First-principles data

When Pnma ScAlO3(001) on I-42d CuGaS2(110) is calculated with r²SCAN+rVV10 with HSE06 band edges, the barrier height for holes going from ScAlO3 to CuGaS2 is -2.34 eV and the barrier height for electrons going from CuGaS2 to ScAlO3 is 2.02 eV.
When zinc selenide (110) grown on Bi2Al4O9(100), fit 2 is calculated with r²SCAN+rVV10 with HSE06 band edges, the barrier height for holes going from ZnSe to Bi2Al4O9 is 1.56 eV and the barrier height for electrons going from Bi2Al4O9 to ZnSe is 0.0412 eV.
We ran r²SCAN+rVV10 with HSE06 band edges on magnesium chloride (0001) grown on ruthenium diantimonide (110) and found that its barrier height for holes going from MgCl2 to RuSb2 is -4.16 eV and its barrier height for electrons going from RuSb2 to MgCl2 is 2.32 eV.
We ran r²SCAN+rVV10 with HSE06 band edges on P63/mmc SrAgP(10-10) on P63/mmc MoTe2(0001) and found that its barrier height for holes going from SrAgP to MoTe2 is 0.822 eV and its barrier height for electrons going from MoTe2 to SrAgP is 0.556 eV.
When tin monoxide (001) grown on cubic lanthanum aluminate (100) is calculated with r²SCAN+rVV10 with HSE06 band edges, the barrier height for holes going from SnO to LaAlO3 is 3.21 eV and the barrier height for electrons going from LaAlO3 to SnO is -1.41 eV.
When nickel oxide (100) grown on LiC(112) is calculated with r²SCAN+rVV10 with HSE06 band edges, the barrier height for holes going from NiO to LiC is 0.938 eV and the barrier height for electrons going from LiC to NiO is 0.923 eV.
We ran r²SCAN+rVV10 with HSE06 band edges on boron phosphide (111)B grown on boron subarsenide (0001), fit 2 and found that its barrier height for holes going from BP to B6As is 1.30 eV and its barrier height for electrons going from B6As to BP is -0.141 eV.
We ran r²SCAN+rVV10 with HSE06 band edges on tin selenide (100) [Pnma] grown on NbBO4(110), fit 2 and found that its barrier height for holes going from SnSe to NbBO4 is 3.96 eV and its barrier height for electrons going from NbBO4 to SnSe is 0.643 eV.
When strontium yttrium oxide (100) grown on Li2CeN2(0001) is calculated with r²SCAN+rVV10 with HSE06 band edges, the barrier height for holes going from SrY2O4 to Li2CeN2 is -2.38 eV and the barrier height for electrons going from Li2CeN2 to SrY2O4 is 0.239 eV.
When sodium iodide (100) grown on CdZnTe2(001) [zincblende (100)] is calculated with r²SCAN+rVV10 with HSE06 band edges, the barrier height for holes going from NaI to CdZnTe2 is -1.82 eV and the barrier height for electrons going from CdZnTe2 to NaI is 1.12 eV.
We ran r²SCAN+rVV10 with HSE06 band edges on P4/nmm LaCuOS(001) on Fd-3m Si(110), fit 4 and found that its barrier height for holes going from LaCuOS to Si is -0.350 eV and its barrier height for electrons going from Si to LaCuOS is 1.39 eV.
We ran r²SCAN+rVV10 with HSE06 band edges on lanthanum oxysulfide (01-11) grown on aluminum phosphide (110) and found that its barrier height for holes going from La2O2S to AlP is -0.916 eV and its barrier height for electrons going from AlP to La2O2S is 0.901 eV.